Calculated properties

At the transition-state theory on RPBE//r2SCAN+rVV10 level, the etch step (*Si)2SiBr2 → the surface without it + SiBr2(g) (SiBr2 leaving; once the site has reacted with 1 HBr) on Si(100)(2×1)-Br, one Br atop each dimer atom (1.18 nm² cell) (remark: r2SCAN+rVV10 missed its lab check on barriers; includes the strain of a crowded layer; the products lie above the transition state) shows a base-10 logarithm of the rate constant over the barrier, in s⁻¹, at 25 °C of -6.0, a base-10 logarithm of the rate constant over the barrier, in s⁻¹, at 250 °C of 2.6 and a base-10 logarithm of the rate constant over the barrier, in s⁻¹, at 600 °C of 7.2.